Simulation summary

compound	method	result
the gas-phase ligand exchange TiHF3 + SiH4 → TiH2F2 + SiH3F	ωB97X-D3(BJ)	distance between the newly bonded Ti and H atoms in the first product 1.68 Å; Mayer bond order of the first product's new titanium–hydrogen bond 0.97; Hirshfeld stockholder charge on the first product's titanium atom 0.68 e; distance between the newly bonded Si and F atoms in the second product 1.61 Å; Mayer bond order of the second product's new silicon–fluorine bond 1.06; Hirshfeld (stockholder) charge on the second product's Si atom 0.43 e
gas-phase ligand exchange Ti(N(CH3)2)3Cp + Si2H6 → TiH(N(CH3)2)2Cp + CH3N(CH3)SiH2SiH3	ωB97X-D3(BJ)	distance between the newly bonded Ti and H atoms in the first product 1.71 Å; Mayer bond order of the first product's new titanium–hydrogen bond 0.92; Hirshfeld stockholder charge on the first product's titanium atom 0.36 e; distance between the newly bonded Si and N atoms in the second product 1.72 Å; Mayer bond order of the second product's new silicon–nitrogen bond 1.12; Hirshfeld charge of the reaction-site Si atom in the second product 0.26 e
gas-phase ligand exchange TiCpCl3 + AlH3 → TiHCl3 + AlH2Cp	ωB97X-D3(BJ)	distance between the newly bonded Ti and H atoms in the first product 1.65 Å; Mayer bond order of the first product's new titanium–hydrogen bond 0.97; Hirshfeld stockholder charge on the first product's titanium atom 0.44 e; distance between the newly bonded Al and C atoms in the second product 2.23 Å; Mayer bond order of the second product's new aluminum–carbon bond 1.88; Hirshfeld (stockholder) charge on the second product's Al atom 0.40 e